Q: What does optB88-vdW//rev-vdW-DF2 give for the reaction Zr(CH3NCH2)* → Zr* + CH3NCH2* on Al-terminated D023-ZrAl3(110) (remark: the same calculation in rev-vdW-DF2 missed its lab check)?
A: The activation barrier from the adsorbed reactant is 1.14 eV.

Q: What does rev-vdW-DF2 give for Ni(CH2CHCH2)2* dissociation to Ni(CH2CHCH2)(CH2CHCH)* and H* on the Ni/Si-terminated NiSi(111) surface at a preadsorbed Cl coverage of 5.2 nm⁻² (surface cell area 1.16 nm²) (remark: this method missed its lab check on clean surfaces' barriers; the layer rearranges into a higher form than its reference, and a lower one may exist; the barrier may be too high, as the path starts above the reactants' lowest state; the search may have missed a lower arrangement of the layer)?
A: The activation barrier from the adsorbed reactant is 1.22 eV.

Task: estimate the optB88-vdW//rev-vdW-DF2 result for the reaction Ni(iPr-dad)2* → Ni(CH3CH(CH3)NCHCHNC(CH3)CH3)(iPr-dad)* + H* on Al-terminated Ni2Al3(10-11) (iPr-dad: 1,4-diisopropyl-1,4-diazabutadiene) (remark: the same calculation in rev-vdW-DF2 missed its lab check; a reactant or product has no intact minimum).
Answer: activation barrier from the adsorbed reactant 1.02 eV and energy of the transition state relative to the gas-phase reactant -1.75 eV

Task: estimate the r2SCAN+rVV10//rev-vdW-DF2 result for Si3H8* → SiH3SiH2* + SiH3* on Si-terminated NiSi2(111) with 1.7 PF3 nm⁻² preadsorbed (surface cell area 1.15 nm²) (remark: the same calculation in rev-vdW-DF2 missed its lab check on clean surfaces' barriers; only an estimate, as no saddle converged).
Answer: activation barrier from the adsorbed reactant 0.82 eV and energy of the transition state less that on the clean surface, both relative to the gas -0.10 eV

Q: What does optB88-vdW//rev-vdW-DF2 give for the reaction Ru(Me-amd)2(CO)2* → Ru(Me-amd)(CO)2* + Me-amd* on Ru(10-15) precovered with 5.9 O per nm² (1.69 nm² cell, Me-amd: N,N'-dimethylacetamidinate) (remark: the same calculation in rev-vdW-DF2 missed its lab check on clean surfaces' barriers; the layer rearranges into a higher form than its reference, and a lower one may exist; the search may have missed a lower arrangement of the layer)?
A: The activation barrier from the adsorbed reactant is 0.03 eV and the energy of the transition state relative to the gas-phase reactant is -3.90 eV.

Q: What does RPBE//rev-vdW-DF2 give for the step CHC* → CH* + C* on θ-CuAl2(101) terminated by both Al and Cu (remark: the saddle has no imaginary mode on a rigid slab; the surface itself rearranges)?
A: The activation barrier from the adsorbed reactant is 1.16 eV.

Task: estimate the r2SCAN+rVV10//rev-vdW-DF2 result for the reaction CCHCHCC* → CCHCHC* + C* on Rh(100) (remark: the same calculation in rev-vdW-DF2 missed its lab check).
Answer: activation barrier from the adsorbed reactant 0.79 eV

Q: What does r2SCAN+rVV10//rev-vdW-DF2 give for the reaction AlH(N(CH3)3)* → AlH* + N(CH3)3* on Al/Cu-terminated η2-CuAl(001) (axes b < c < a) (remark: the same calculation in rev-vdW-DF2 missed its lab check)?
A: The activation barrier from the adsorbed reactant is 0.93 eV.

Task: estimate the optB88-vdW//rev-vdW-DF2 result for the reaction Ni(dmap)2* → Ni(CH3N(CH3)CH2C(CH3)O)(dmap)* + H* on Al/Ni-terminated NiAl(110) precovered with 4.9 Al(CH3) per nm² (1.64 nm² cell, dmap: 1-dimethylamino-2-propoxide) (remark: the same calculation in rev-vdW-DF2 missed its lab check on clean surfaces' barriers; the layer rearranges into a higher form than its reference, and a lower one may exist; an adsorbed state may be short-lived; the barrier may be too high, as the path starts above the reactants' lowest state).
Answer: activation barrier from the adsorbed reactant 1.30 eV

Q: What does r2SCAN+rVV10//rev-vdW-DF2 give for H transfer from adsorbed CH3CH to the Si/Ti-terminated C54-TiSi2(131) surface (unit cell with a < b < c) to give CH3C* and H* (remark: the same calculation in rev-vdW-DF2 missed its lab check)?
A: The activation barrier from the adsorbed reactant is 0.88 eV.

Task: estimate the rev-vdW-DF2 result for the dissociation of adsorbed MoO2I into adsorbed MoOI and O on Mo(111) (remark: this method missed its lab check; a pose with a barely broken bond is lower).
Answer: activation barrier from the adsorbed reactant 0.66 eV

Q: What does rev-vdW-DF2 give for the reaction Ir(cod)(Cp)* → Ir(cyclo[CCHCHCHCH])(cod)* + H* on Ir(211) precovered with 1.6 (Cp) per nm² (1.82 nm² cell, cod: 1,5-cyclooctadiene) (remark: this method missed its lab check on clean surfaces' barriers; an adsorbate's ring lies on the surface, and has nearly left its metal; the barrier may be far too high, as the path may not begin at the reactant's lowest pose)?
A: The activation barrier from the adsorbed reactant is 0.77 eV.

Task: estimate the r2SCAN+rVV10//rev-vdW-DF2 result for the reaction AlH(CH3)2* → Al(CH3)2* + H* on Al-terminated γ-TiAl(110) precovered with 17.5 F per nm² (surface cell area 1.37 nm²) (remark: the same calculation in rev-vdW-DF2 missed its lab check on clean surfaces' barriers; the surface itself rearranges; an adsorbed state may be short-lived; it may split as it lands; the layer has a lower arrangement that the search missed; the barrier may be too high, as the path starts above the reactants' lowest state; the layer rearranges into a higher form than its reference, and a lower one may exist; the search may have missed a lower arrangement of the layer; may include a further rebuilding of the surface; the slab's lower magnetic state isn't used).
Answer: activation barrier from the adsorbed reactant 1.21 eV

Task: estimate the r2SCAN+rVV10//rev-vdW-DF2 result for the reaction [CH3][N]1[SiH]2[N]([CH3])[C]12[CH3]* → [CH3][N]1[Si]2[N]([CH3])[C]12[CH3]* + H* on Co(0001) (remark: the same calculation in rev-vdW-DF2 missed its lab check; it probably has a faster way to split).
Answer: activation barrier from the adsorbed reactant 0.04 eV and energy of the transition state relative to the gas-phase reactant -3.67 eV

Task: estimate the rev-vdW-DF2 result for Hf(N(CH3)2)3* → Hf(N(CH3)2)2* + N(CH3)2* on the Hf/N-terminated HfN(100) surface (remark: this method missed its lab check).
Answer: activation barrier from the adsorbed reactant 1.05 eV

Q: What does rev-vdW-DF2 give for dissociation of adsorbed AlI3 into AlI2* and I* on the Al/Sc-terminated (111) surface of Al3Sc at a Cp precoverage of 3.0 nm⁻² (surface cell area 2.03 nm²) (remark: this method missed its lab check on clean surfaces' barriers; an adsorbed state may be short-lived; may include a further rebuilding of the surface)?
A: The activation barrier from the adsorbed reactant is 0.50 eV.

Task: estimate the r2SCAN+rVV10//rev-vdW-DF2 result for CH3* → CH2* + H* on CoAl(110), Al/Co termination, 7.7 CH3 per nm² precoverage (surface cell area 0.91 nm²) (remark: the same calculation in rev-vdW-DF2 missed its lab check on clean surfaces' barriers; the energy of spin polarization is rev-vdW-DF2's; the program warned about an electronic state; the slab's lower magnetic state isn't used).
Answer: activation barrier from the adsorbed reactant 0.36 eV

Q: What does r2SCAN+rVV10//rev-vdW-DF2 give for the reaction Pt(CH3)3(Cp)* → Pt(cyclo[CCHCHCHCH])(CH3)3* + H* on Si-terminated PtSi(011) (axes b < a < c) precovered with 17.7 Pt per nm² (surface cell area 1.58 nm²) (remark: the same calculation in rev-vdW-DF2 missed its lab check on clean surfaces' barriers; an adsorbed state may be short-lived; the surface itself rearranges)?
A: The activation barrier from the adsorbed reactant is 1.01 eV.

Q: What does optB88-vdW//rev-vdW-DF2 give for Si3H8* dissociation to SiH3SiH2SiH2* and H* on the Co/Si-terminated CoSi(100) surface at a preadsorbed Cl coverage of 8.5 nm⁻² (surface cell area 1.17 nm²) (remark: the same calculation in rev-vdW-DF2 missed its lab check on clean surfaces' barriers; the surface itself rearranges; it may split as it lands; the layer rearranges into a higher form than its reference, and a lower one may exist)?
A: The activation barrier from the adsorbed reactant is 1.23 eV.

Q: What does r2SCAN+rVV10//rev-vdW-DF2 give for the loss of one H atom from adsorbed CH3CHCH2 to the N/Ti-terminated TiN(100) surface, leaving CH2CHCH2* and H* (remark: the same calculation in rev-vdW-DF2 missed its lab check)?
A: The activation barrier from the adsorbed reactant is 1.09 eV and the energy of the transition state relative to the gas-phase reactant is 0.43 eV.

Task: estimate the RPBE//rev-vdW-DF2 result for the reaction SiI2CH3* → CH3* + SiI2* on Si-terminated HfSi(210) (axes b < c < a) (remark: only an estimate, as no saddle converged).
Answer: activation barrier from the adsorbed reactant 2.20 eV

Task: estimate the RPBE//rev-vdW-DF2 result for *Al(N(CH3)2)3Cl → *Al(N(CH3)2)2Cl + *N(CH3)2 on RuAl(110) (Al/Ru termination).
Answer: activation barrier from the adsorbed reactant 0.34 eV

Task: estimate the rev-vdW-DF2 result for the reaction SiHF* → SiH* + F* on Si-terminated ZrSi2(021) (axes c < a < b) (remark: this method missed its lab check; the barrier may be too low, as DFT didn't follow the whole path).
Answer: activation barrier from the adsorbed reactant 0.50 eV